Formula & Symmetry & Method & Bulk modulus B0 [GPa] \\
\hline
HfNbSi2C4 & P3m1, trigonal & MACE-MPA-0 (machine-learned potential) & 154 \\